Simulation summary

Calculations on Sn incorporated on the Ir sublattice (Sn(Ir)) in Sr4IrO6 [R-3c] (1 in 4) with r2SCAN yield a total spin magnetic moment of the cell of 3 μB and a maximum local spin moment of 0.590 μB. With LDA, we obtain for CaGe2P2 [R-3m] an average DOS within approximately ±0.4 eV of the Fermi level of 0.122 states/eV per atom. With N12-SX, we obtain for the (0 0 1) facet of cadmium metagermanate (CdGeO3) [C2/c] (5.3 Å film) an electron affinity χ of 3.93 eV. With r2SCAN, we obtain for the (1 0 0) facet of LaRu2Si2N [I4/mmm] (6.1 Å film) an E_vac − EF of 4.23 eV. Calculations on the (0 1 0) facet of LuHOSe [P2_1/m] (7.8 Å film) with TASK yield a calculated band gap of 4.09 eV. Calculations on the (0 0 1) facet of CrRh2Te4 [C2/m] (11.8 Å film) with PBEsol yield a mean nearest-neighbour (NN) spacing of 2.587 Å, a geometric slab thickness excluding atomic radii of 10.96 Å and a min. internuclear distance of 2.547 Å. Calculations on VZn3Pt5 [Imm2] with HSE06 yield a calculated band gap of 0.00 eV. Calculations on Nb16FeCo15Si16 [I-43m] with PBEsol (remark: doubtful) yield a maximum local spin moment of 0.047 μB.